DFT results

r2SCAN+rVV10 run on short-circuited capacitor of tetragonal P4mm BaTiO3 (001) between a SrO-terminated SrRuO3(001) bottom electrode and a SrO-terminated SrVO3(001) top electrode, 17 cation planes thick, ending in TiO2, cubic perovskite SrRuO3 and cubic perovskite SrVO3 strained to fit the film, abrupt single-domain model, polarized away from the top interface, at the interface that the polarization points away from (remark: not checked against measurements) finished: number of contacts per unit area between film Ti and electrode Sr atoms = 25.4 per nm², closest Ti(film)···Sr(electrode) contact = 3.41 Å, average length of interfacial contacts between Ti atoms of the film and Sr atoms of the electrode = 3.41 Å, number of contacts per unit area between film Ba and electrode Sr atoms = 6.4 per nm², closest Ba(film)···Sr(electrode) contact = 3.92 Å, average length of interfacial contacts between Ba atoms of the film and Sr atoms of the electrode = 3.92 Å